First-principles data

HMnOCl (space group Cmc21), Fe substituting for Mn, 1 in 8 by DFT (PBEsol) => substitutional energy 1.2 eV